HISS predicts that Pt4Th3 (R-3, no. 148) has a density of states N(E) averaged over approximately E_F ± 0.4 eV of 0.463 states/eV per atom.
r2SCAN+rVV10 gives a Sr-for-Zr substitution in 1T-ZrTe2 (P-3m1, no. 164) (1 in every 9 substituted) an a of 4.062 Å, a lattice constant c of 6.652 Å, a doped-site bond distance d_avg, averaged over the 6 nearest neighbours of 3.148 Å and an atomic volume change ΔΩ/Ω_0 of 2.779 %.
DFT (LDA) predicts that Sc2Y3 (C2/c, no. 15) has a density of states N(E) averaged over approximately E_F ± 0.2 eV of 1.900 states/eV per atom.
DFT-PBEsol gives a slab cut parallel to the (110) plane of Al2MnV (approx. thickness 12 Å, Si instead of the outermost Al) (remark: doubtful) a mean distance to the closest neighbouring atom of 2.453 Å, a thickness between the outermost atoms of 10.78 Å and a nearest-neighbor distance between a substituted site and the rest of the film of 2.527 Å.
LDA+U predicts that a Mn-for-vanadium substitution in alpha-V2O5 (Pmmn, no. 59) (25% Mn substitution) (remark: doubtful: it relaxed to a cell whose proportions differ from the given one's by over 8%) has a total magnetization of the cell of 2 μ_B and a largest atomic spin magnetic moment of 1.688 μ_B.
DFT-PBEsol gives V5Ge (Cmmm) a computed electronic band gap of 0.00 eV.
BEEF-vdW gives the (100) surface of TaCo3 (I4/mmm) (5.4 Å film) a density of states N(E) averaged over approximately E_F ± 0.2 eV of 1.440 states/eV per atom, a spin polarisation near the Fermi level of -38.09 % and a largest atomic spin magnetic moment of 1.594 μ_B.
DFT-PBEsol gives the (110) face of Heusler InNi2U (film 4.5 angstroms in thickness) a density of states N(E) averaged over approximately E_F ± 0.2 eV of 2.481 states/eV per atom, a spin polarisation near the Fermi level of 71.76 % and a largest atomic spin magnetic moment of 1.794 μ_B.
HSE06+D3 gives InClBr2 (P1, no. 1) a computed electronic band gap of 4.07 eV.
DFT-PBEsol predicts that a Ge-for-Si substitution (next to 2 Ni) in NiPt2HfSi4 (Pm, no. 6) (1 in every 16 substituted) has a ΔE_sub of 0.38 eV.
PBEsol+DMFT gives CrB-type NiB a largest long-lived d-shell local moment in the paramagnetic state of 0.024 μ_B and a largest instantaneous d-shell moment m_inst of 1.055 μ_B.
DFT-r2SCAN predicts that WTa3As4 (Cc, no. 9) has an enthalpy of formation of -0.44 eV/atom.